Simulation summary

RPBE on rescaled r2SCAN geometries run on additional H atom in a-Ti₄₂C₁₇N₄₁, single-cell result, most stable binding site, local environment C 1.10, C 2.15, Ti 2.34 Å, without zero-point energy (remark: not checked against measurements; a learned potential made the glass) finished: solution energy at the most stable site (per atom, from H2 gas) = -0.46 eV
PBEsol on rescaled r2SCAN geometries run on additional N atom in a-W₆₄B₂₀N₁₆, one cell, deepest site, nearby atoms: W (2.00, 2.05, 2.12, 2.13, 2.23 Å), ZPE omitted (remark: not checked against measurements; a learned potential made the glass) finished: solution energy at the most stable site (per atom, from N2 gas) = -1.08 eV
PBEsol on rescaled r2SCAN geometries run on an extra N atom in amorphous Ru37Ta37N26, in one cell, at the most stable site, with nearby atoms Ta 2.05, Ta 2.05, Ta 2.09, Ru 2.17 Å away, without zero-point energy (remark: not checked against measurements; a learned potential made the glass) finished: solution energy at the most stable site (per atom, from N2 gas) = -1.54 eV
PBEsol on rescaled r2SCAN geometries run on additional H atom in a-Ta₅₀C₂₅N₂₅, single cell, lowest-energy site, Ta neighbors at 1.91, 2.01 and 2.02 Å, no ZPE (remark: not checked against measurements; a learned potential made the glass) finished: solution energy at the most stable site (per atom, from H2 gas) = -0.62 eV
RPBE on rescaled r2SCAN geometries run on an extra Cl atom in amorphous Ta50N32O18, in one cell, at the most stable site, with nearby atoms Ta 2.56, Ta 2.58, O 2.78, O 2.90, O 2.91, Ta 3.13 Å away, without zero-point energy (remark: not checked against measurements; a most stable site has a host atom moved to another place, and a lower one may have been missed; a learned potential made the glass) finished: solution energy at the most stable site (per atom, from Cl2 gas) = -1.13 eV
r2SCAN run on an extra He atom in amorphous Ta4N5, in one cell, at the most stable site, with nearby atoms N 2.39, N 2.48, N 2.50, N 2.51, N 2.52, Ta 2.57, Ta 2.93, Ta 2.96, Ta 3.08, Ta 3.24 Å away, without zero-point energy (remark: not checked against measurements; a learned potential made the glass) finished: solution energy at the most stable site (per atom, from He gas) = 0.65 eV